Simulation summary

| Compound | Symmetry | Case | Method | Remark | Result |
|---|---|---|---|---|---|
| Ga3AlN2P2 | P3m1 | +1.5% uniaxial strain along [11-20], other dimensions held | DFT-PBEsol | doubtful | λep 0.175; electron mean free path at 300 K 23.17 nm |
| RbLi2YCl6 | R-3 | - | hybrid DFT (HSE06) | - | volume 29.7 Å³ per atom |
| TaIr3 | No. 194 | - | DFT (r2SCAN) | - | ρab (phonon-limited, 300 K) 10.65 μΩ·cm; c-axis ρe-ph at 300 K 7.658 μΩ·cm; λep 0.219; electron mean free path at 300 K 17.16 nm |
| Ag3CuIn2 | No. 6 | +1.5% shear strain between [001] and [010] | DFT-PBEsol | - | DOS near EF (about ±0.2 eV) 0.266 states/eV per atom; strain energy 0.512 meV/atom; shear stress 0.561 GPa |
| PbSi2CGe2 | Cm | - | hybrid DFT (HSE06) | - | DOS near EF (about ±0.4 eV) 0.036 states/eV per atom |
| BeCd2Zn5Te8 | No. 160 | - | OFR2 | doubtful: it includes the strain energy of another functional's geometry | E_f -0.45 eV/atom |
| KBeAs | No. 187 | - | PBEsol on HSE06 bands + spin-orbit coupling | - | electron mobility averaged over all directions at 300 K 76.29 cm²/(V s); μe,ab (300 K) 87.70 cm²/(V s); c-axis electron mobility at 300 K 53.47 cm²/(V s); μp at 300 K (isotropic average) 60.32 cm²/(V s); hole mobility in the ab plane at 300 K 88.27 cm²/(V s); hole mobility along the c axis at 300 K 4.421 cm²/(V s) |
| cubic barium zirconium oxide | - | +3% shear strain between [110] and [001] | r²SCAN+D3(BJ)-ATM | - | strain energy 3.809 meV/atom; shear stress 2.753 GPa |
| RbOsF6 | No. 166 | - | SevenNet-l3i5 (machine-learned potential) | - | E_f -2.20 eV/atom |
| TiIrZnAl | F-43m | - | rVV10 | - | arithmetic mean of the Voigt and Reuss shear moduli 39.80 GPa; Hill-averaged Young's modulus 110.5 GPa; C11 172.7 GPa; C12 159.9 GPa; C44 104.0 GPa |
| MgZn4Se2Te3 | No. 160 | - | hybrid DFT (HSE06) | - | volume 27.4 Å³ per atom |
| In3GaP3As | Pm | at 2 GPa | DFT (LDA) | - | calculated min. direct gap 0.357 eV |